Computed values

When a neutral Ga vacancy (site 2 of 7) in InGa7Se8 (P1) (32-atom cell) is calculated with PBE+D3(BJ) (remark: doubtful), the total spin magnetic moment of the cell is 0.333 Bohr magnetons and the maximum spin magnetic moment on a single atom is 0.028 Bohr magnetons. When a neutral Na-on-In antisite in Na3AgIn2 (Fd-3m) (24-atom cell, from the pure elements) is calculated with GGA-PBE (remark: doubtful: it includes the strain energy of another functional's geometry), the formation energy is 0.54 eV.